{"compound": "ZnGePAs", "space_group": "P3m1", "method": "DFT (PBEsol)", "density [g/cm³]": 4.775, "mean distance to the nearest neighbour [Å]": 2.346, "lattice constant a [Å]": 3.902, "lattice constant c [Å]": 6.432, "mean distance from the Ge site to its 4 nearest neighbours [Å]": 2.449}